First-principles data

| Compound | Space group | System | Theory | Remark | Result |
|---|---|---|---|---|---|
| (010)-oriented Sr2FeTaO6 surface | P21/c | top layer 2 O, then Sr2FeTaO2 | r²SCAN+U | - | surface energy σ 1.4 J/m² |
| (101)-oriented ordered In0.75Ga0.25Sb surface | I-42m | top layer Sb, then In, from the bulk band edges | r²SCAN+rVV10 | - | electron affinity χ 4.4 eV |
| dimagnesium silicate (Mg2SiO4) | Cmc21 | neutral vacancy on the Mg sublattice, under Mg-rich growth conditions, 4a site at x = 0, y = 0.36, z = 0.17 | r2SCAN | - | formation energy before relaxation 9.05 eV; change in total magnetic moment 2 μ_B |
| (10-1)-oriented Ca2Zn2Bi3 surface | C2/m | top layer Bi, then Zn | r²SCAN+rVV10 | - | surface energy σ 0.6 J/m² |
| (20-1)-oriented FeNi surface | C2/m | top layer Ni, then Fe | r2SCAN | - | surface relaxation Δz of the outer Ni atoms (relative to the slab center, outward positive) -0.12 Å |
| (10-11)-oriented Mg3Rh4Sb surface | R-3m | top layer Mg, then Rh, Mg, Rh and Sb and, on the other side, top layer Rh, then Mg, Rh and Sb | r2SCAN | - | γ_avg 1.91 J/m²; average isotropic surface stress (positive = tensile) 1.2 N/m |
| CuNbO3F | P-1 | (100) surface, ending in F over CuNbO2 | r2SCAN | - | magnetic moment within the atomic spheres of the uppermost Cu atoms 0.67 μ_B |
| CdInSbTe | R3m | Mn on In's site | r²SCAN+rVV10 with HSE06 band edges | - | number of unpaired electrons per defect of charge 0 4; number of unpaired electrons per defect of charge -1 5 |
| CaCN2 | R-3m | P on N's site | r²SCAN with HSE06 band edges | further charges may be stable | donor level (+/0) above E_v 0.89 eV; donor ionization energy (+/0) 3.93 eV |
| (100)-oriented Hf3NbO surface | Pm-3m | top layer Hf2O, then HfNb | r2SCAN | - | vacuum work function 3.2 eV |
| CaSi(BO3)2 | R-3 | vacancy on the Ca sublattice, at the allowed chemical potentials that minimize its formation energy | r²SCAN with HSE06 band edges | - | defect formation energy at the valence band maximum (q = +1) 4.55 eV; defect formation energy at the valence band maximum (q = 0) 5.57 eV; defect formation energy at the valence band maximum (q = -1) 6.33 eV; defect formation energy at the valence band maximum (q = -2) 8.81 eV |
| bixbyite diindium trioxide | - | vacancy on the In sublattice adjacent to a vacancy on the O sublattice | HSE06 | - | metastable donor level (+/0) above E_v 1.47 eV; metastable donor ionization energy (+/0) 1.14 eV; metastable acceptor ionization energy (0/-) 1.39 eV; metastable acceptor level (0/-) below E_c 1.21 eV |
| (001)-oriented Ruddlesden-Popper K3Zn2F7 surface | - | top layer F, then K, from the bulk band edges | r2SCAN | - | ionization energy 5.6 eV |
| (21-1)-oriented alpha-Sr2Cu(BO3)2 surface | - | top layer O (out of BO2), then O (out of BO), B (out of BO), BO (out of BO2) and Sr2O2 | r2SCAN | - | surface energy σ 0.8 J/m² |
| AgPd(SO4)2 | C2/m | (112) surface, ending in O over O | r2SCAN | - | magnetic moment within the atomic spheres of the uppermost Pd atoms 0.54 μ_B |
| BaPd(PO4)2 | C2/m | H in an interstitial position | r²SCAN with HSE06 band edges | further charges may be stable | number of unpaired electrons per defect of charge +1 0.00; number of unpaired electrons per defect of charge 0 1 |